Simulation summary

Task: estimate the r2SCAN result for the (21-31) surface of Ca4PtO6 (R-3c).
Answer: surface energy 1.29 J/m²

Task: estimate the r2SCAN result for the trigonal Hf2CoCuSn2 (10-13) surface (No. 156) (no spin).
Answer: surface energy 1.79 J/m²

Task: estimate the r2SCAN+rVV10 result for the rhombohedral BiInS2 (0001) surface (No. 166).
Answer: surface energy 0.28 J/m²

Task: estimate the r2SCAN result for the orthorhombic Hf6Zr3O (331) surface (No. 36).
Answer: surface energy 1.93 J/m²

Task: estimate the r2SCAN result for the tetragonal LaPd2Al2 (100) surface (No. 129).
Answer: surface energy 1.26 J/m²

Task: estimate the r2SCAN result for the orthorhombic GdIrGe (101) surface (No. 62).
Answer: surface energy 1.13 J/m²

Task: estimate the r2SCAN result for the monoclinic Na2AgF4 (010) surface (No. 14).
Answer: surface energy 0.34 J/m²

Task: estimate the r2SCAN result for the hexagonal SrP (10-10) surface (No. 189).
Answer: surface energy 0.97 J/m²

Task: estimate the r2SCAN result for the (112) surface of DyPdIn5 (P4/mmm).
Answer: surface energy 0.71 J/m²

Task: estimate the r2SCAN result for the (101) surface of MnCoAl2 (I4/mmm).
Answer: surface energy 1.86 J/m²

Q: What does r2SCAN give for the tetragonal Zr2Ni2Ag (101) surface (No. 127) (no spin)?
A: The surface energy is 1.97 J/m².

Q: What does r2SCAN give for the sillenite-type Bi12GaO20 (110) surface?
A: The surface energy is 0.50 J/m².